Computed values

reaction Mo((CH3)3CN)2(N(CH3)2)2* → Mo((CH3)3CN)(N(CH3)2)2* + (CH3)3CN* on Mo(110) precovered with 9.1 NH per nm², slab cell with a surface area of 1.75 nm² by harmonic transition-state theory on r2SCAN+rVV10//rev-vdW-DF2 (remark: the same calculation in rev-vdW-DF2 missed its lab check on clean surfaces' barriers; the layer rearranges into a higher form than its reference, and a lower one may exist; may be too fast, as any rise to the separated fragments isn't counted) → log10(reaction probability per collision from the gas) at 300 °C, site blocking by the layer ignored -11.1